Calculated properties

compound  symmetry  system  functional  remark  result
hexagonal intermetallic Mo₄Cr₃  P6/mmm, No. 191  neutral molybdenum vacancy (14-fold site), 28-atom simulation cell, Cr-rich chemical potentials  DFT (LDA)  doubtful: it includes the strain energy of another functional's geometry  defect formation enthalpy ΔH_f 3.37 eV
trigonal Hf₃MoC₂Si₂  P3m1, No. 156  neutral molybdenum-on-hafnium antisite defect (site 3 of 3), supercell of 32 atoms  DFT-r2SCAN  -  density of states N(E) averaged over approximately E_F ± 0.4 eV 0.333 states/eV per atom
trigonal Hf₆CN₂  P-31m, No. 162  -  r2SCAN+SOC  -  density of states N(E) averaged over approximately E_F ± 0.4 eV 0.643 states/eV per atom
tetragonal PdFeOTe  P4/nmm, No. 129  (1 0 0) face, thickness t = 7.7 Å  rMS-RPBEl  -  density of states N(E) averaged over approximately E_F ± 0.2 eV 0.590 states/eV per atom; degree of spin polarisation around E_F -19.61 %; largest local magnetic moment (spin contribution) 3.236 μ_B
monoclinic Nb₅SiAs₂  C2/c, No. 15  neutral arsenic-on-silicon antisite defect, 32-atom cell, μ_i = μ_i(pure element)  SOGGA  doubtful: it includes the strain energy of another functional's geometry  defect formation enthalpy ΔH_f 0.83 eV
Gd2O3  C2/m  -  DFT-PBEsol  -  average distance from Gd to its 4 nearest neighbors 2.252 Å
IrPdGe2  Pmn21  (100) surface, 5.4 Å film  DFT (LDA)  -  workfunction 4.95 eV
tetragonal ordered IrGa₀.₇₅Al₀.₂₅  P4/mmm, No. 123  -  DFT-r2SCAN  -  density of states N(E) averaged over approximately E_F ± 0.4 eV 0.291 states/eV per atom
orthorhombic ordered Zr₂N₂Te₀.₂₅Se₀.₇₅  Imm2, No. 44  -  DFT-r2SCAN  -  enthalpy of mixing ΔH_mix from the P63/mmc end members Zr₂N₂Se and Zr₂N₂Te 9.030 meV atom⁻¹
InAl4P5  I-4m2  Ge substituting for In, 1 in 5  DFT-r2SCAN  -  energy of substitution 1.59 eV
SrCaGaSi  Amm2  Ta substituting for Ca, 1 in 7  vdW-DF2  doubtful: it includes the strain energy of another functional's geometry  energy of substitution 2.91 eV
V5S8  C2/m  -  DFT-r2SCAN  doubtful  density of states N(E) averaged over approximately E_F ± 0.4 eV 0.422 states/eV per atom; degree of spin polarisation around E_F 69.98 %
VMo2NbSe8  P-6m2  P substituting for Se (site 4 of 4), 1 in 24  rVV10  doubtful  energy of substitution 1.22 eV
LaY3Te4O4  C2  -  SevenNet-0 (machine-learned potential)  -  average volume per atom 21.9 A^3/atom
triclinic ordered Mg₀.₈Zn₀.₂S₀.₂Se₀.₈  P1, No. 1  -  DFT-PBEsol  -  average volume per atom 24.6 A^3/atom
tetragonal intermetallic MgZrZn₂  P4/mmm, No. 123  (1 1 0) face, thickness t = 10.9 Å  r2SCAN+SOC  -  density of states N(E) averaged over approximately E_F ± 0.2 eV 0.660 states/eV per atom
trigonal indium gallium aluminum phosphide InGa₂Al₃P₆  P3m1, No. 156  neutral indium vacancy, 48-atom cell, μ_i = μ_i(pure element)  DFT-PBEsol  doubtful  defect formation enthalpy ΔH_f 3.35 eV
trigonal ordered W₀.₅Mo₀.₅S₀.₅Te₁.₅  P3m1, No. 156  neutral sulfur-on-tellurium antisite defect (site 6 of 6), 48-atom cell, μ_i = μ_i(pure element)  r2SCAN+rVV10  -  defect formation enthalpy ΔH_f -1.17 eV
calcite-type aluminium orthoborate  R-3c, No. 167  nickel substituting for aluminum, 1 out of 8  DFT-r2SCAN  -  computed widest DOS gap near the Fermi level E_F 4.254 eV; computed highest occupied to lowest unoccupied eigenvalue gap 0.317 eV
orthorhombic In₂Al₃P₃S₃  Pmm2, No. 25  -  DFT-r2SCAN  -  K_0 52 GPa
tetragonal ordered ZnS₀.₅Te₀.₅  I-42d, No. 122  -  PET-MAD-S 1.6+D3(BJ) (machine-learned potential)  -  C44 39.54 GPa; ν_H 0.300; longitudinal wave speed c_L in a polycrystal 4.372 km/s; polycrystalline shear wave velocity 2.337 km/s; Debye temperature (elastic) 272.3 K
Fe5GaAl2  I4/mmm  neutral Fe vacancy (next to 4 Al, 2 Fe and 2 Ga), 32-atom cell  HSEsol  -  density of states N(E) averaged over approximately E_F ± 0.4 eV 0.293 states/eV per atom; degree of spin polarisation around E_F -22.30 %; total magnetic moment per cell 46.2 μ_B; largest local magnetic moment (spin contribution) 2.925 μ_B
MgCo6AsP3  P-6m2  Fe substituting for Co (4-fold site), 1 in 18  DFT-PBEsol  -  density of states N(E) averaged over approximately E_F ± 0.4 eV 0.620 states/eV per atom; degree of spin polarisation around E_F -0.14 %; total magnetic moment per cell 0.140 μ_B; largest local magnetic moment (spin contribution) 0.102 μ_B
intermetallic ZrRhCuIn  -  slab cut parallel to the (110) plane, thickness ≈ 9 Å, Co substituted for the outermost Cu  vdW-DF3-opt2  -  workfunction 4.24 eV
trigonal MgMnTeO₆  P312, No. 149  neutral oxygen vacancy, 27-atom cell, μ_i = μ_i(pure element)  DFT-PBEsol  not the ground state  defect formation enthalpy ΔH_f 2.82 eV
monoclinic intermetallic V₄W₅  C2/m, No. 12  (0 0 1) face, thickness t = 13.0 Å  DFT-HSE06  -  density of states N(E) averaged over approximately E_F ± 0.2 eV 0.549 states/eV per atom
MgZr3Rh4  R-3m  (11-20) surface, 11.4 Å film  DFT-PBEsol  -  surface formation energy 1.60 J/m2
rhombohedral sodium technetium iodide Na₂TcI₆  R-3, No. 148  -  r2SCAN+SOC  -  density of states N(E) averaged over approximately E_F ± 0.4 eV 0.812 states/eV per atom
ZrPt2Se4Te2  Cm  sheet, 1 layer  rVV10  -  computed band gap E_g 0.00 eV
orthorhombic niobium germanide Nb₅Ge₃  Fmmm, No. 69  iridium substituting for germanium (10-fold site), 1 out of 12  HSE12  -  density of states N(E) averaged over approximately E_F ± 0.4 eV 0.303 states/eV per atom
tetragonal intermetallic Zr₂Ni₂Au  P4/mbm, No. 127  -  DFT-PBEsol  -  density of states N(E) averaged over approximately E_F ± 0.4 eV 0.701 states/eV per atom
monoclinic strontium manganese fluoride SrMn₂F₆  C2/m, No. 12  zinc substituting for manganese, 1 out of 8  DD-RSH-CAM  not the ground state  computed widest DOS gap near the Fermi level E_F 9.059 eV; computed highest occupied to lowest unoccupied eigenvalue gap 9.059 eV; total magnetic moment per cell 35 μ_B; largest local magnetic moment (spin contribution) 4.506 μ_B